First-principles data

Formula  Symmetry  Case  Theory  Remark  Result
LaAuS2  P21/m  +3.6% uniaxial strain along [100], other dimensions held  hybrid DFT (HSE06)  -  calculated energy gap 2.34 eV
NiZrAs  P6_3/mmc  -  HSE12s  without LO-TO splitting  highest phonon wavenumber at q = 0 (without LO–TO splitting) 335 cm^-1
AlGa4InSb6  P3m1  -  PET-MAD-S 1.6 (machine-learned potential)  -  wavenumber of the lowest-lying optical phonon at the Brillouin zone centre (negative if imaginary) 26.11 cm^-1; direction-averaged lattice contribution to the thermal conductivity at 300 K 13.55 W/m-K; lattice contribution to the thermal conductivity normal to the c axis at 300 K 15.64 W/m-K; phonon thermal conductivity along the c-axis at 300 K 9.355 W/m-K; isotopically pure lattice thermal conductivity κ_pure at 300 K, averaged over x, y and z 13.74 W/m-K
A15 Mo3Sn  Pm-3n  -0.8% biaxial strain in the (110) plane  HISS  -  density of states N(E) averaged over approximately E_F ± 0.2 eV 0.458 states/eV per atom; energy difference ΔE with respect to the unstrained lattice 2.948 meV per atom; mean in-plane stress σ_∥ (positive = tensile) -3.683 GPa
Pt3Cu2  R-3m  -  DFT (r2SCAN)  -  atomic volume 14.0 A^3/atom
AgAuYCa  F-43m  -  DFT (LDA)  -  atomic volume 21.8 A^3/atom
Sr3Cu2AgAs3  R32  -  hybrid DFT (HSE06)  -  calculated energy gap 0.00 eV
InRbGeBr6  P312  -  MS0  -  atomic volume 37.3 A^3/atom
Sn2ZnCa3  P4/mmm  -  SevenNet-l3i5 (machine-learned potential)  -  wavenumber of the lowest-lying optical phonon at the Brillouin zone centre (negative if imaginary) 48.46 cm^-1
AlWMo  Cmcm  -  DFT-PBEsol  -  K_0 221 GPa
D022 Al3Ta  I4/mmm  -  hybrid DFT (HSE06)  -  density of states N(E) averaged over approximately E_F ± 0.2 eV 0.098 states/eV per atom
Cu2LaMg2  I4/mmm  lattice fixed to that of Mg2LaPt2  DFT (r2SCAN)  -  mean nearest-neighbour distance 2.747 Å; Cu-site bond length averaged over the 5 nearest neighbours 2.719 Å
AuAsTe4  C2/m  -  DFT (r2SCAN)  -  distance from tellurium to the closest atom in its first coordination shell 2.827 Å; d_max from Te to its first coordination shell 3.289 Å
VCsSe3  C222_1  -  DFT-PBEsol  -  heat of formation -0.89 eV per atom
W3Ti2TaC3  P3m1  -  DFT (r2SCAN)  -  theoretical density 12.52 g/cm³; mean nearest-neighbour distance 2.128 Å; a 3.037 Å; lattice parameter c 14.35 Å; Ti-site bond length averaged over the 3 nearest neighbours 2.122 Å
ScRhCuAu  Pmmm  on the lattice of ScRhPtAu  DFT (r2SCAN)  -  λ 0.126; electronic mean free path ℓ at 300 K 28.12 nm